formula, symmetry, theory, enthalpy of formation [eV/atom], measured
Ca2Hf7O16, R-3, r2SCAN, -3.74, -
BaSm2CoO5, Immm, r²SCAN+U, -3.08, -
Sc2CoIn, P4/mmm, PBEsol, -0.45, -
Cu2SnTe2S, Imm2, PBEsol, -0.16, -
La3NS3, Pnma, r2SCAN, -2.35, -
MgNi9O10, P-1, r²SCAN+U, -1.42, -
Ba3CaSi2, Ibam, optB86b-vdW, -0.41, -
LaNi2In2, C2/m, r2SCAN, -0.45, -
Si2TeSe, Pm, PBEsol, 0.10, -
Nd2O2(CO3), Cmcm, r2SCAN, -2.97, -
AgCuZnGeTe4, I-4, HSE06, -0.30, -
LaReN3, R-3c, optB86b-vdW, -0.98, -
Cd2SnSiAs4, I-4, HSE06, -0.18, -
Cd2CP2O6Cl2·5H2O, P-1, r²SCAN+rVV10, -1.32, -
Ni5Ru2, C2/c, r2SCAN, 0.13, -
Sr3Os2O9, R-3m, r2SCAN, -2.13, -
Ti4TaC4, I4/m, r2SCAN, -0.90, -
Pd5CuBi2, Pmma, r2SCAN, -0.18, -
CaAuP, P6_3/mmc, r2SCAN, -1.01, -
LiBa5Nb4O15, R-3m, r2SCAN, -3.14, -
ilmenite-type manganese metastannate, -, r²SCAN+U, -1.98, -
Gd3YO6, R-3, r2SCAN, -3.74, -
Mg4P6N12S, I-43m, r2SCAN, -1.02, -
Sr3CaTi4O12, Pm, HSE06, -3.27, -
Cd4TeSeS2, I-4, HSE06, -0.71, -
Ca3Ga2N4, C2/c, r2SCAN, -0.93, -
Lu3PtAl3Ge2, P-62m, r2SCAN, -0.94, -
Nb5Mo, P4/mmm, r²SCAN+rVV10, -0.04, -
PbBeGeO4, Cm, r2SCAN, -2.01, -
TaMo2, Fd-3m, r²SCAN+rVV10, 0.05, -
Ti5NbC5, C2/m, r2SCAN, -0.91, -
wurtzite aluminium nitride, -, HSE06+D3, -1.59, "formation enthalpy = -318 kJ/mol (hexagonal, 298 K)"